Simulation summary

- cubic Cu₃Co₄O₁₂ [Im3̄]: r2SCAN+U field gradient Vzz (Cu) -12.8 ×10²¹ V/m², field gradient's asymmetry (Cu) 0.01, quadrupole coupling size (Cu) 67.9 MHz, highest NQR line (Cu) 33.9 MHz, field gradient Vzz (Co) 0.95 ×10²¹ V/m², field gradient's asymmetry (Co) 0.00
- hexagonal Hf₅Al₃N [P6₃/mcm]: r²SCAN field gradient Vzz (Al) 1.72 ×10²¹ V/m², field gradient's asymmetry (Al) 0.02, quadrupole coupling size (Al) 6.09 MHz, highest NQR line (Al) 1.83 MHz, field gradient Vzz (N) -1.42 ×10²¹ V/m², field gradient's asymmetry (N) 0.00
- rhombohedral SrMg₂Zn₂Ga₂ [R3̄m]: r²SCAN field gradient Vzz (Ga) 1.42 ×10²¹ V/m², field gradient's asymmetry (Ga) 0.00, quadrupole coupling size (Ga) 5.85 MHz, highest NQR line (Ga) 2.93 MHz
- hexagonal ScMo₂ [P6₃/mmc]: r²SCAN field gradient Vzz (Sc) 0.34 ×10²¹ V/m², field gradient's asymmetry (Sc) 0.00, quadrupole coupling size (Sc) 1.79 MHz, highest NQR line (Sc) 0.383 MHz
- monoclinic CsUO₃Cl [P2₁/m]: r²SCAN field gradient Vzz (Cl) -5.47 ×10²¹ V/m², field gradient's asymmetry (Cl) 0.39, quadrupole coupling size (Cl) 10.8 MHz, highest NQR line (Cl) 5.54 MHz
- ThSi2-type GdSi₂: r²SCAN field gradient Vzz (Gd) 1.91 ×10²¹ V/m², field gradient's asymmetry (Gd) 0.07, quadrupole coupling size (Gd) 58.5 MHz, highest NQR line (Gd) 29.3 MHz, field gradient Vzz (Si) -2.35 ×10²¹ V/m², field gradient's asymmetry (Si) 0.23
- hexagonal Sr₄OBr₆ [P6₃mc]: r2SCAN+rVV10 field gradient Vzz (O) 0.47 ×10²¹ V/m², field gradient's asymmetry (O) 0.00, quadrupole coupling size (O) 0.290 MHz, highest NQR line (O) 0.087 MHz
- LiAu6In [P-6m2]: r²SCAN field gradient Vzz (Li) -0.04 ×10²¹ V/m², field gradient Vzz (In) 0.79 ×10²¹ V/m², field gradient's asymmetry (In) 0.00, quadrupole coupling size (In) 14.8 MHz, highest NQR line (In) 2.46 MHz
- monoclinic RbTlBeBr₄ [P2₁/m]: r2SCAN+rVV10 field gradient Vzz (Rb) -2.46 ×10²¹ V/m², field gradient's asymmetry (Rb) 0.57, quadrupole coupling size (Rb) 7.96 MHz, highest NQR line (Rb) 4.19 MHz, field gradient Vzz (Tl) -1.18 ×10²¹ V/m², field gradient's asymmetry (Tl) 0.83
- orthorhombic Ba₂Sb₂As [Immm]: r2SCAN+rVV10 field gradient Vzz (Ba) -5.13 ×10²¹ V/m², field gradient's asymmetry (Ba) 0.67, quadrupole coupling size (Ba) 29.3 MHz, highest NQR line (Ba) 15.7 MHz, field gradient Vzz (Sb) -39.6 ×10²¹ V/m², field gradient's asymmetry (Sb) 0.70
- orthorhombic Hf₃Ga₂Al₂ [Immm]: r²SCAN field gradient Vzz (Ga) 4.93 ×10²¹ V/m², field gradient's asymmetry (Ga) 0.23, quadrupole coupling size (Ga) 20.4 MHz, highest NQR line (Ga) 10.3 MHz, field gradient Vzz (Al) 1.40 ×10²¹ V/m², field gradient's asymmetry (Al) 0.36
- monoclinic Pb₂ZnCl₆ [C2/c]: r2SCAN+rVV10 field gradient Vzz (Pb) 10.3 ×10²¹ V/m², field gradient's asymmetry (Pb) 0.92, field gradient Vzz (Zn) -5.40 ×10²¹ V/m², field gradient's asymmetry (Zn) 0.55, quadrupole coupling size (Zn) 15.9 MHz, highest NQR line (Zn) 4.54 MHz
- hexagonal SrNiCuSi [P6̄m2]: r²SCAN field gradient Vzz (Ni) 4.76 ×10²¹ V/m², field gradient's asymmetry (Ni) 0.00, quadrupole coupling size (Ni) 18.7 MHz, highest NQR line (Ni) 9.33 MHz, field gradient Vzz (Cu) 7.66 ×10²¹ V/m², field gradient's asymmetry (Cu) 0.00
- rhombohedral Mg₂SbS [R3̄m]: r²SCAN field gradient Vzz (Mg) -0.54 ×10²¹ V/m², field gradient's asymmetry (Mg) 0.00, quadrupole coupling size (Mg) 2.61 MHz, highest NQR line (Mg) 0.782 MHz, field gradient Vzz (Sb) -22.3 ×10²¹ V/m², field gradient's asymmetry (Sb) 0.00
- hexagonal CoV₃S₈ [P6₃mc]: r²SCAN field gradient Vzz (Co) 0.03 ×10²¹ V/m², field gradient Vzz (V) -1.49 ×10²¹ V/m², field gradient's asymmetry (V) 0.41, quadrupole coupling size (V) 1.87 MHz, highest NQR line (V) 0.394 MHz
- Na3In2RhO6 [C2/m]: r²SCAN field gradient Vzz (In) 5.96 ×10²¹ V/m², field gradient's asymmetry (In) 0.08, quadrupole coupling size (In) 111 MHz, highest NQR line (In) 18.5 MHz, field gradient Vzz (Rh) -1.98 ×10²¹ V/m², field gradient's asymmetry (Rh) 0.16